{"formula": "CaAlSiN₃", "sg": "Cc", "xc": "r²SCAN", "calculated density [g/cm3]": 3.30, "cohesive energy per atom [eV atom⁻¹]": 5.47, "experiment": "CaAlSiN3 (Cmc21): density 3.26 g/cm³ (Eu2+-activated phosphor)"}
{"formula": "GeIBr", "sg": "P3m1", "xc": "r2SCAN+rVV10", "calculated density [g/cm3]": 4.81, "ΔE vs. competing phases [meV/atom]": 10, "cohesive energy per atom [eV atom⁻¹]": 2.76}